{"compound": "ordered Zr0.5Hf0.5O2", "space_group": "No. 14", "system": "same cell size and shape as ZrTiO4", "method": "DFT-r2SCAN", "me* [mₑ]": 0.68}